Computed values

Crystal, Symmetry, Functional, Frequency of the strongest IR mode [cm⁻¹], Intensity of the strongest IR band [km/mol], Total IR intensity [km/mol], Highest polar longitudinal optical phonon frequency [cm⁻¹]
monoclinic PbTiO3 (lead titanium oxide), No. 13, r2SCAN meta-GGA, 660, 2373, 6884, 915
tetragonal AgAlGeSe4, No. 82, r2SCAN+rVV10 and r2SCAN, 352, 641, 1586, 374